WC gives a (111)-oriented Pd surface (4.5 Å thick) (remark: doubtful: it includes the strain energy of another functional's geometry) a surface energy σ of 1.63 J m-2. In experiments on Pd (fcc, Fm-3m), the mean surface energy is 2.1 J/m². DFT-PBE gives a (010)-oriented HfNbAl6 surface (space group C2/m, #12) (9.7 Å thick) a surface energy σ of 1.88 J m-2. PET-OMAD-S (machine-learned potential) gives the (010) surface of Si2CGe (space group Cm) (6.9 Å film) a surface energy σ of 1.25 J m-2. PET-OMat-S (machine-learned potential) predicts that a (11-20)-oriented Ga2Al3As4Sb surface (space group R3m, #160) (6.2 Å thick) has a surface energy σ of 0.60 J m-2. DFT-r2SCAN predicts that a (010)-oriented ordered Zr0.5Ti0.5O2 surface (space group P2_1/m, #11) (5.8 Å thick) has a surface energy σ of 0.44 J m-2. LAK gives a (11-20)-oriented LaLuO3 surface (space group P3m1, #156) (7.5 Å thick) (remark: doubtful: it includes the strain energy of another functional's geometry) a surface energy σ of 1.13 J m-2. DFT (LDA) predicts that the (11-20) surface of In2PAs (space group R-3m) (3.9 Å film) (remark: doubtful: it includes the strain energy of another functional's geometry) has a surface energy σ of 0.66 J m-2. PET-OMat-S (machine-learned potential) gives the (11-20) surface of Pt2Si3 (space group P63/mmc) (7.9 Å film) a surface energy σ of 1.12 J m-2. DFT-PBE predicts that a (110)-oriented TiS2 surface (space group I-42d, #122) (9.5 Å thick) (remark: doubtful: it includes the strain energy of another functional's geometry) has a surface energy σ of 0.02 J m-2. DFT (LDA) predicts that the (111) surface of cubic K2PtBr6 (space group Fm-3m) (11.5 Å film) has a surface energy σ of 0.12 J m-2. DFT-PBE predicts that the (100) surface of WVO4 (space group Cmmm) (13.3 Å film) has a surface energy σ of 0.78 J m-2. DFT-PBE predicts that a (001)-oriented TiAl2 surface (space group I4_1/amd, #141) (18.1 Å thick) has a surface energy σ of 1.67 J m-2. DFT-PBE predicts that a (100)-oriented Na3AsSe4 surface (space group P-42_1c, #114) (14.8 Å thick) has a surface energy σ of 0.21 J m-2. DFT-PBEsol predicts that a (010)-oriented Ta2O5 surface (space group Pmmn, #59) (13.0 Å thick) has a surface energy σ of 0.77 J m-2. PW91 predicts that a (0001)-oriented beta-Si3N4 surface (5.9 Å thick) (remark: doubtful: it includes the strain energy of another functional's geometry) has a surface energy σ of 2.58 J m-2. In experiments on Si3N4 (phase not stated), the mean surface energy is 1.8 J/m² (clean powder surface). PET-OMAD-S (machine-learned potential) predicts that the (100) surface of Ti3MoSi2C6 (space group C2) (14.5 Å film) has a surface energy σ of 1.74 J m-2.